DFT results

Ti6O [#65] by revTPSS -> density of states N(E) averaged over approximately EF ± 0.2 eV 0.750 states/eV per atom
CaZn2Sn [#225] by DFT-PBEsol -> density of states N(E) averaged over approximately EF ± 0.2 eV 0.261 states/eV per atom, Voigt–Reuss–Hill shear modulus 10.39 GPa, E_Hill 29.12 GPa, direction-averaged ωp 6.091 eV, direction-averaged resistivity scaling figure of merit (ρ0λ) 13.84 10⁻¹⁶ Ω m², Poisson's ratio (Hill) 0.402
PdPtAuCu2 [#8], at p = 2.5 GPa by hybrid DFT (HSE06) -> density of states N(E) averaged over approximately EF ± 0.2 eV 0.256 states/eV per atom
Pb2MnO3 [#71] by DFT-PBEsol (remark: not the ground state) -> density of states N(E) averaged over approximately EF ± 0.2 eV 0.202 states/eV per atom, degree of spin polarisation around EF -7.87 %, maximum local spin moment 2.853 μ_B
Ru3NbN4 [#221] by vdW-DF-cx -> density of states N(E) averaged over approximately EF ± 0.2 eV 1.094 states/eV per atom
W2MnSe4Te2 [P3m1] by r²SCAN+rVV10 (remark: not the ground state) -> density of states N(E) averaged over approximately EF ± 0.2 eV 0.151 states/eV per atom, degree of spin polarisation around EF 54.84 %, maximum local spin moment 3.422 μ_B
AuMnS2 [#166] by DFT-PBEsol -> density of states N(E) averaged over approximately EF ± 0.2 eV 0.300 states/eV per atom, Fermi velocity averaged over the Fermi surface 2.548 10⁵ m/s, degree of spin polarisation around EF -69.41 %, Voigt–Reuss–Hill shear modulus 43.02 GPa, E_Hill 114.1 GPa, elastic stiffness c11 140.8 GPa
Hg3SbS4 [#215] by LAK -> density of states N(E) averaged over approximately EF ± 0.2 eV 0.629 states/eV per atom
NbV2Pd3 [#123] by DFT (r2SCAN) -> density of states N(E) averaged over approximately EF ± 0.2 eV 0.866 states/eV per atom, direction-averaged ωp 5.741 eV, intraband plasma energy for polarisation parallel to the basal plane 5.909 eV, Drude ħω_p (c-axis component) 5.389 eV, direction-averaged resistivity scaling figure of merit (ρ0λ) 7.161 10⁻¹⁶ Ω m², basal-plane resistivity scaling figure of merit (ρ0λ) 6.748 10⁻¹⁶ Ω m²
Sr2PdLiN [P4/mmm] by MS-B86bl -> density of states N(E) averaged over approximately EF ± 0.2 eV 0.121 states/eV per atom
RhTeS2 [#12], ε_biax = +0.8% in the (001) plane by hybrid DFT (HSE06) -> density of states N(E) averaged over approximately EF ± 0.2 eV 0.253 states/eV per atom, Fermi velocity averaged over the Fermi surface 7.034 10⁵ m/s
V2CSn MAX phase [#194] by MS1 -> density of states N(E) averaged over approximately EF ± 0.2 eV 0.709 states/eV per atom
cubic BaFeO3 [#221], at p = 3 GPa by WC -> density of states N(E) averaged over approximately EF ± 0.2 eV 0.218 states/eV per atom, degree of spin polarisation around EF -18.98 %, maximum local spin moment 2.881 μ_B
MgYIr4 [#216] by mBEEF -> density of states N(E) averaged over approximately EF ± 0.2 eV 0.872 states/eV per atom
TiAlO3 [#148], ε_biax = +1% in the (0001) plane by r²SCAN+D3(BJ)-ATM -> density of states N(E) averaged over approximately EF ± 0.2 eV 0.399 states/eV per atom, degree of spin polarisation around EF 100 %, maximum local spin moment 0.734 μ_B, energy difference ΔE with respect to the unstrained lattice 2.714 meV atom⁻¹, mean in-plane stress (negative in compression) 4.471 GPa
Mo2RuNi [P4/mmm] by hybrid DFT (HSE06) -> density of states N(E) averaged over approximately EF ± 0.2 eV 0.455 states/eV per atom, Fermi velocity averaged over the Fermi surface 6.897 10⁵ m/s